First-principles data

Task: estimate the GLLB-SC result for KNa2CuO2 [I4mm] (at 12 GPa).
Answer: calculated min. direct gap 4.926 eV

Q: What does GLLB-SC give for CsO [Immm] (+1.2% biaxial strain in the (001) plane)?
A: The calculated min. direct gap is 4.740 eV.

Q: What does DFT (PBEsol) give for zinc-blende InP [F-43m] (+2.4% uniaxial strain along [110])?
A: The m_e* is 0.04 m₀.
As measured, unstrained InP (zincblende, F-43m) has an electron mass of 0.077 m_e (300 K).

Task: estimate the GW (G₀W₀@PBEsol) result for O3-NaScO2 (under 4 GPa).
Answer: calculated energy gap 6.50 eV